Simulation summary

HSE06 on r2SCAN geometries run on amorphous InGaZnO4 (cooled at 270 K/ps), Zn atom (bonded to 5 O; 3.85 Å from the defect) at an O vacancy holding one H (charge +1; as H on metal; the missing O was bonded to 2 In and 1 Zn; nearest metals Zn at 1.9 Å, In at 2.1 Å, In at 2.3 Å, Ga at 3.2 Å and Ga at 3.3 Å) (remark: such values missed their lab check; a learned potential made the glass) finished: ⁶⁷Zn quadrupolar coupling constant C_Q = 33.5 MHz
r²SCAN run on amorphous In-Ga-Zn oxide (In:Ga:Zn = 1:3:2), Zn atom (bonded to 4 O and 1 H; to 4 O without the defect; 1.84 Å from the defect) at an O vacancy holding one H (charge +1; as H on metal; the missing O was bonded to 2 Ga and 1 Zn; nearest metals Ga at 1.7 Å, Zn at 1.9 Å, Ga at 2.1 Å, Ga at 2.9 Å and In at 3.5 Å) (remark: such values missed their lab check; a learned potential made the glass) finished: ⁶⁷Zn quadrupolar coupling constant C_Q = 15.5 MHz, asymmetry parameter η of the electric field gradient tensor = 0.58
HSE06 on r2SCAN geometries run on amorphous indium gallium zinc oxide with an atomic ratio of In:Ga:Zn = 1:1:2, Zn atom (bonded to 3 O; to 4 O without the defect; 2.53 Å from the defect) at an O vacancy (charge +2; the missing O was bonded to 1 In and 3 Zn; nearest metals In at 2.1 Å, Zn at 2.3 Å, Zn at 2.5 Å, Zn at 2.8 Å and Ga at 3.4 Å) (remark: such values missed their lab check; a learned potential made the glass) finished: ⁶⁷Zn quadrupolar coupling constant C_Q = 50.6 MHz
HSE06 on r2SCAN geometries run on amorphous indium gallium zinc oxide with an atomic ratio of In:Ga:Zn = 2:1:1, Zn atom (with a share of the trapped electrons; neighbours O at 1.88, 2.04 and 2.25 Å; nearest metal In at 2.86 Å; 1.59 Å from the defect) at an O vacancy (charge 0; the missing O was bonded to 2 In and 2 Zn; nearest metals Zn at 1.6 Å, In at 1.9 Å, In at 2.2 Å, Zn at 2.4 Å and In at 3.5 Å) (remark: such values missed their lab check; a learned potential made the glass; the sign means little, as η is near 1) finished: ⁶⁷Zn quadrupolar coupling constant C_Q = 24.8 MHz, asymmetry parameter η of the electric field gradient tensor = 0.96